According to PBE, the (11-20) surface of InGaAl3As5 in R3m (8.2 Å film) has a mean nearest-neighbour distance of 2.480 Å, a distance between the top and bottom atomic planes of the slab of 7.228 Å and a smallest interatomic separation of 2.447 Å.